HSE06 gives orthorhombic Y4P3Sb (Cmmm) a bulk modulus of 82 GPa.